{"compound": "Cu2ZnSiSSe3", "space_group": "Cm", "method": "PBEsol+U", "hole effective mass mh* harmonically averaged over directions [m0]": 0.320}
{"compound": "Ba2SrHf3O9", "space_group": "P4/mmm", "system": "at 4.5 GPa", "method": "DFT-r2SCAN", "cell length a [Å]": 4.111, "unit-cell parameter c [Å]": 12.33, "ρ_calc [g cm⁻³]": 8.300, "average distance from each atom to its closest neighbor [Å]": 2.218, "minimum first-shell distance around Hf [Å]": 2.022, "maximum distance from Hf to its first-shell neighbors [Å]": 2.076}
{"compound": "K2HgSnS4", "space_group": "C2", "method": "M08-HX", "computed minimum direct energy gap [eV]": 5.173}
{"compound": "TiMn4Al", "space_group": "F-43m", "system": "-4.5% biaxial strain in the (111) plane", "method": "SG4", "atomic volume [Å^3/atom]": 11.4}
{"compound": "GeO2", "space_group": "C2/m", "system": "+1% uniaxial strain along [001], other dimensions held", "method": "rigid-ion Morse (force field)", "ΔE vs. the undeformed cell [meV per atom]": 0.595, "uniaxial stress (+ tensile, − compressive) [GPa]": 0.772}
{"compound": "B7As3Sb4", "space_group": "R3", "system": "-1.2% biaxial strain in the (0001) plane", "method": "DFT-HSE06", "electron effective mass m* [m0]": 0.29}
{"compound": "Co2Pd2Mn", "space_group": "I4mm", "method": "PET-OMat-S (machine-learned potential)", "elastic modulus C44 [GPa]": 89.68, "Poisson's ratio (Hill)": 0.331, "aggregate compressional wave velocity VP [km/s]": 4.967, "shear sound speed (polycrystalline) [km/s]": 2.499, "elastic-constant Debye temperature TD [K]": 352.3}
{"compound": "W2AuAl", "space_group": "I4/mmm", "method": "SCAN+rVV10", "ΔHf [eV per atom]": 0.06}
{"compound": "Nb5Cu3", "space_group": "P4/mmm", "system": "on the lattice of Zr5Cu3", "method": "AM05", "computed band gap [eV]": 0.00}
{"compound": "Sn4Se3Te", "system": "ultrathin sheet", "method": "DFT-PBEsol", "remark": "doubtful", "hole effective mass mh* harmonically averaged over directions [m0]": 0.068}
{"compound": "AgCuAlInS4", "space_group": "I-4", "method": "HSE03", "atomic volume [Å^3/atom]": 21.4}
{"compound": "C22H18Cl2N2Pd", "space_group": "P-1", "system": "at 2 GPa", "method": "r2SCAN+D3(BJ)", "maximum distance from Pd to its first-shell neighbors [Å]": 2.011, "relative change in volume ΔV/V0 [%]": -10.15}